DFT results

HSE06 predicts that K2PdF5 (P4/mmm) has a theoretical direct band gap of 2.88 eV.
r²SCAN predicts that MnFe2Al3 (Pmmm) has a crystal density of 5.21 g/cm^3, a formation energy with respect to competing phases of 29 meV per atom, an E_coh per atom of 4.14 eV atom⁻¹ and an electronic density of states at the Fermi level N(EF) of 0.44 per eV per atom.